ωB97M-V//r2SCAN+rVV10 run on otherwise uncovered (110) surface of GaAs, reaction H* + H* → H2(g) (recombinative desorption) at two bonded surface atoms (Ga-H and N-H), periodic surface cell, 1.35 nm² (remark: not checked against measurements) finished: reaction energy to the separated products = 1.29 eV, ΔE_rxn (adsorbed products, before desorption) = 1.18 eV, product desorption energy = 0.12 eV
r2SCAN+rVV10 run on hydroxylated hexagonal La2O3(0001), with 10.0 OH per nm², etch step HBr(g) → Br (on 2 La) + H (on 1 OH) (HBr splitting its H-Br bond, starting over La and O), supercell cross-section 1.20 nm² (remark: not checked against measurements; the surface has many forms, and lower ones may exist; the surface is metastable, as it has a lower form) finished: ΔE_rxn from isolated reactants to product = -1.80 eV